Calculated properties

Formula	Space group	System	Functional	Remark	Result
titanium molybdenum ruthenium carbide TiMo2RuC2	Imm2, #44	-	r²SCAN	-	ρ 8.325 g cm⁻³; nearest-neighbor distance averaged over all atoms 2.046 Å; a 4.236 Å; b-axis lattice constant 4.265 Å; unit-cell edge length c 8.058 Å; average distance between C and its 6 nearest neighbours 2.102 Å
intermetallic MnFeNi2	I-4m2, #119	-	MACE-MPA-0 (machine-learned potential)	not the ground state	V/N 12 Å³ per atom
Zr2TaTiSi4	Pm	1 + 1 superlattice	GGA-PBE	doubtful: it includes the strain energy of another functional's geometry	heat of formation -0.8 eV per atom
ScSbTe3	-	2D sheet, bilayer, 180° twist, Te on top of Te	r2SCAN+D3(BJ)	doubtful	E_vac − E_CBM 3.4 eV
scandium vanadium aluminum antimonide ScVAl2Sb2	F222, #22	-	MACE-MPA-0 (machine-learned potential)	-	V/N 20 Å³ per atom
Cd2SeSO8	C2/m, #12	(2+2) SL	PBE0@PBE	-	theoretical energy gap 4.6 eV
ordered Hf0.5Zr0.5N	C2/m, #12	-	GGA-PBE	-	a 10.71 Å; b-axis lattice constant 3.232 Å; unit-cell edge length c 5.607 Å; ρ 10.35 g cm⁻³; nearest-neighbor distance averaged over all atoms 2.271 Å; β (conventional cell) 100.1 deg
intermetallic HfZrPd2Sn2	P-4m2, #115	(1+1) SL	HSE06@PBE	-	theoretical energy gap 0.5 eV